Calculated properties

* Ca₆SnGeO₂ (space group P4/mmm), ordered P4/mmm structure with 67% unlike-atom pairs: PBEsol atomic volume 21.1 Å³/atom